## orthorhombic Cr-Al compound CrAl (Imma, No. 74)
v2-sregTM results
mean density of states in a window of roughly ±0.4 eV centred on EF: 0.777 states/eV per atom

## trigonal calcium indium germanide (Ca3In4Ge2) (P31m, No. 157), aluminum dopant on an indium site (12-fold site), 1/12 substitution
r2SCAN results
mean density of states in a window of roughly ±0.4 eV centred on EF: 0.340 states/eV per atom

## In4N2PAs (R3m)
r2SCAN results
mean density of states in a window of roughly ±0.4 eV centred on EF: 0.087 states/eV per atom

## monoclinic titanium tin platinum sulfide (TiSn2PtS8) (P2/m, No. 10)
r²SCAN+D3(BJ) results
mean density of states in a window of roughly ±0.4 eV centred on EF: 0.158 states/eV per atom

## tetragonal lanthanum manganese iridium silicide (La2MnIr3Si4) (P-4m2, No. 115), neutral silicon vacancy (site 2 of 3), 30-atom supercell
HSE06 results
mean density of states in a window of roughly ±0.4 eV centred on EF: 0.468 states/eV per atom
spin polarization near EF: 8.11 %
net spin magnetisation per cell: 11.71 μB
largest on-site spin moment: 4.064 μB

## Hf2Ni12Si7 (P-3), As substituting for Si (6-fold site), 1 in 14
HSE06 results
remark: doubtful: the average over energy may be far from the value at the Fermi level itself, and can even change the other way
mean density of states in a window of roughly ±0.4 eV centred on EF: 0.366 states/eV per atom

## tetragonal Ti-Ag-Al compound TiAgAl2 (P4/mmm, No. 123), neutral titanium-on-silver antisite defect, 32-atom supercell
PBEsol results
mean density of states in a window of roughly ±0.4 eV centred on EF: 0.609 states/eV per atom

## Sr4Mg3 (Cmmm), Cu substituting for Mg, 1 in 12
r2SCAN results
mean density of states in a window of roughly ±0.4 eV centred on EF: 0.979 states/eV per atom

## CaV3O8 (C2/m)
r²SCAN+rVV10 results
mean density of states in a window of roughly ±0.4 eV centred on EF: 0.137 states/eV per atom
spin polarization near EF: 97.89 %
largest on-site spin moment: 0.788 μB

## tetragonal iridium silicide (Ir3Si) (I4/mcm, No. 140), lead dopant on a silicon site, 1/8 substitution
TM results
mean density of states in a window of roughly ±0.4 eV centred on EF: 0.601 states/eV per atom

## monoclinic Ru-Ir-Co compound Ru2Ir2Co3 (Cm, No. 8)
PBEsol results
mean density of states in a window of roughly ±0.4 eV centred on EF: 1.212 states/eV per atom
spin polarization near EF: -19.00 %
largest on-site spin moment: 1.690 μB

## tetragonal Ti-Ni-Al compound TiNiAl2 (P4/mmm, No. 123), neutral titanium-on-aluminum antisite defect, 32-atom supercell
r2SCAN results
mean density of states in a window of roughly ±0.4 eV centred on EF: 0.566 states/eV per atom

## rhombohedral Ba-Pt-Pd-Ga compound Ba2PtPdGa6 (R-3m, No. 166), neutral palladium vacancy, 40-atom supercell
HSE06 results
mean density of states in a window of roughly ±0.4 eV centred on EF: 0.256 states/eV per atom

## tetragonal Ta2Si (ditantalum silicide) (I4/mcm, No. 140), platinum dopant on a silicon site, 1/8 substitution
r²SCAN-L results
mean density of states in a window of roughly ±0.4 eV centred on EF: 0.579 states/eV per atom

## trigonal hafnium zirconium nitride (Hf3ZrN2) (P-3m1, No. 164), molybdenum dopant on a zirconium site, 1/6 substitution
HSE06 results
mean density of states in a window of roughly ±0.4 eV centred on EF: 0.461 states/eV per atom

## orthorhombic V-Mn-Ir compound V3MnIr4 (Cmmm, No. 65), silver dopant on an iridium site (site 2 of 2), 1/16 substitution
PBEsol results
remark: doubtful
mean density of states in a window of roughly ±0.4 eV centred on EF: 0.918 states/eV per atom
spin polarization near EF: 0.48 %
net spin magnetisation per cell: 2.035 μB
largest on-site spin moment: 1.949 μB

## tetragonal magnesium yttrium aluminum nitride (MgY2AlN) (P4/mmm, No. 123)
LDA results
mean density of states in a window of roughly ±0.4 eV centred on EF: 0.264 states/eV per atom

## tetragonal iron aluminum boride (Fe4Al3B2) (P4/mmm, No. 123), tin dopant on an aluminum site (next to 2 Al, 4 B and 8 Fe), 1/12 substitution
HSEsol results
mean density of states in a window of roughly ±0.4 eV centred on EF: 0.169 states/eV per atom

## rhombohedral zirconium titanium vanadium carbide (Zr2Ti2VC5) (R-3m, No. 166), neutral vanadium vacancy, 40-atom supercell
LAK results
mean density of states in a window of roughly ±0.4 eV centred on EF: 0.248 states/eV per atom

## tetragonal Mn-Pt-Al compound MnPt3Al2 (P4/mmm, No. 123)
r2SCAN results
mean density of states in a window of roughly ±0.4 eV centred on EF: 0.301 states/eV per atom
largest on-site spin moment: 4.199 μB

## monoclinic Ag-Cu-Al-In compound Ag4Cu2Al7In (Cm, No. 8), widely separated impurity pair
vdW-DF-C09 results
mean density of states in a window of roughly ±0.4 eV centred on EF: 0.341 states/eV per atom

## orthorhombic Co-Pd-Ni compound CoPdNi14 (Amm2, No. 38), neutral nickel vacancy (site 4 of 7), 48-atom supercell
PBEsol results
mean density of states in a window of roughly ±0.4 eV centred on EF: 1.486 states/eV per atom
spin polarization near EF: -67.24 %
largest on-site spin moment: 1.775 μB

## tetragonal Co-Pt compound CoPt4 (I4/mmm, No. 139), copper dopant on a cobalt site, 1/5 substitution
HSE06 results
mean density of states in a window of roughly ±0.4 eV centred on EF: 0.615 states/eV per atom
spin polarization near EF: -22.24 %
net spin magnetisation per cell: 14.48 μB
largest on-site spin moment: 2.401 μB

## monoclinic Bi3AsSe2 (C2/c, No. 15), neutral bismuth vacancy (site 2 of 2), 36-atom supercell
r2SCAN results
remark: doubtful: the cells may differ in a second way, such as a distortion that only some of them made, so their differences needn't come from the stated change
mean density of states in a window of roughly ±0.4 eV centred on EF: 0.359 states/eV per atom